DFT results

Within DFT (r2SCAN), V₅CP₂ (Pbam, #55) is found to have an absorption of a small sphere in water (400 to 700 nm) of 13 μm²/μm³ and an absorption of a small sphere in water (700 to 1350 nm) of 3.9 μm²/μm³.
FeZr₃Sc₃Sb₂ (P-62m, #189) was studied in DFT (r2SCAN), where its absorption of a small sphere in water (400 to 700 nm) equals 16 μm²/μm³ and its absorption of a small sphere in water (700 to 1350 nm) equals 5.9 μm²/μm³.
BiHfGe2O8 (I-4m2) was studied in DFT (r2SCAN), where its absorption of a small sphere in water (400 to 700 nm) equals 8.2 μm²/μm³ and its absorption of a small sphere in water (700 to 1350 nm) equals 14 μm²/μm³.
InIr₂Y₄Ge₄ (C2/m, #12) was studied in DFT (r2SCAN), where its absorption of a small sphere in water (400 to 700 nm) equals 12 μm²/μm³ and its absorption of a small sphere in water (700 to 1350 nm) equals 4.5 μm²/μm³.
Within r²SCAN+rVV10, SnAu₂Te₃ (P-3m1, #164) is found to have an absorption of a small sphere in water (400 to 700 nm) of 12 μm²/μm³ and an absorption of a small sphere in water (700 to 1350 nm) of 2.5 μm²/μm³.
Within DFT (r2SCAN), Rh₃CrTi₄ (P4/mmm, #123) is found to have an absorption of a small sphere in water (400 to 700 nm) of 11 μm²/μm³ and an absorption of a small sphere in water (700 to 1350 nm) of 5.1 μm²/μm³.
Within DFT (r2SCAN), Zn₃Pd₂La₂ (C2/m, #12) is found to have an absorption of a small sphere in water (400 to 700 nm) of 21 μm²/μm³ and an absorption of a small sphere in water (700 to 1350 nm) of 4.8 μm²/μm³.
Within DFT (r2SCAN), CuZr₂Ge₄ (Cmcm, #63) is found to have an absorption of a small sphere in water (400 to 700 nm) of 11 μm²/μm³ and an absorption of a small sphere in water (700 to 1350 nm) of 4.0 μm²/μm³.
ScPt2Au (I4/mmm) was studied in DFT (r2SCAN), where its absorption of a small sphere in water (400 to 700 nm) equals 12 μm²/μm³ and its absorption of a small sphere in water (700 to 1350 nm) equals 3.5 μm²/μm³.
Sn₂Ga₃In₇ (P2/m, #10) was studied in DFT (r2SCAN), where its absorption of a small sphere in water (400 to 700 nm) equals 7.1 μm²/μm³ and its absorption of a small sphere in water (700 to 1350 nm) equals 2.0 μm²/μm³.
Sn₄AsSeS₂ (P2/m, #10) was studied in r²SCAN+rVV10, where its absorption of a small sphere in water (400 to 700 nm) equals 8.6 μm²/μm³ and its absorption of a small sphere in water (700 to 1350 nm) equals 3.0 μm²/μm³.
Ag2Ga5Al5 (C2/m) was studied in DFT (r2SCAN), where its absorption of a small sphere in water (400 to 700 nm) equals 5.0 μm²/μm³ and its absorption of a small sphere in water (700 to 1350 nm) equals 1.2 μm²/μm³.
Ag₃Sc₂Y₃ (Immm, #71) was studied in DFT (r2SCAN), where its absorption of a small sphere in water (400 to 700 nm) equals 29 μm²/μm³ and its absorption of a small sphere in water (700 to 1350 nm) equals 7.3 μm²/μm³.
Within DFT (r2SCAN), ThBC (P4122) is found to have an absorption of a small sphere in water (400 to 700 nm) of 20 μm²/μm³ and an absorption of a small sphere in water (700 to 1350 nm) of 9.5 μm²/μm³.
Within DFT (r2SCAN), LaRhIn2 (Cmcm) is found to have an absorption of a small sphere in water (400 to 700 nm) of 14 μm²/μm³ and an absorption of a small sphere in water (700 to 1350 nm) of 6.4 μm²/μm³.
Within DFT (r2SCAN), BaSrAg2Zn2 (P-3m1) is found to have an absorption of a small sphere in water (400 to 700 nm) of 29 μm²/μm³ and an absorption of a small sphere in water (700 to 1350 nm) of 6.4 μm²/μm³.
In₂Cu₉Ca (R-3m, #166) was studied in DFT (r2SCAN), where its absorption of a small sphere in water (400 to 700 nm) equals 19 μm²/μm³ and its absorption of a small sphere in water (700 to 1350 nm) equals 2.8 μm²/μm³.
Rh₄Sr₃Si₄ (Immm, #71) was studied in DFT (r2SCAN), where its absorption of a small sphere in water (400 to 700 nm) equals 22 μm²/μm³ and its absorption of a small sphere in water (700 to 1350 nm) equals 4.8 μm²/μm³.
Within DFT (r2SCAN), Sc₃CO₂ (Immm, #71) is found to have an absorption of a small sphere in water (400 to 700 nm) of 12 μm²/μm³ and an absorption of a small sphere in water (700 to 1350 nm) of 32 μm²/μm³.
Within DFT (r2SCAN), GaIr₄Y₂Ge₃ (P-4m2, #115) is found to have an absorption of a small sphere in water (400 to 700 nm) of 17 μm²/μm³ and an absorption of a small sphere in water (700 to 1350 nm) of 6.0 μm²/μm³.
La₃P₂Se (Immm, #71) was studied in r²SCAN+rVV10, where its absorption of a small sphere in water (400 to 700 nm) equals 8.7 μm²/μm³ and its absorption of a small sphere in water (700 to 1350 nm) equals 15 μm²/μm³.
ScPdLaS₃ (P2₁/m, #11) was studied in DFT (r2SCAN), where its absorption of a small sphere in water (400 to 700 nm) equals 7.4 μm²/μm³ and its absorption of a small sphere in water (700 to 1350 nm) equals 2.6 μm²/μm³.
Within DFT (r2SCAN), AgMgSc₂ (Fm-3m, #225) is found to have an absorption of a small sphere in water (400 to 700 nm) of 22 μm²/μm³ and an absorption of a small sphere in water (700 to 1350 nm) of 10 μm²/μm³.
Ca₂GeN₂ (P4₂/mbc, #135) was studied in DFT (r2SCAN), where its absorption of a small sphere in water (400 to 700 nm) equals 4.8 μm²/μm³ and its absorption of a small sphere in water (700 to 1350 nm) equals 9.6 μm²/μm³.